compound & symmetry & theory & calculated E_g [eV] & experimental value \\
\hline
orthorhombic-I HfO2 & Pbca & DFT-r2SCAN & 4.83 & HfO2 (monoclinic, P21/c): band gap = 5.7 eV \\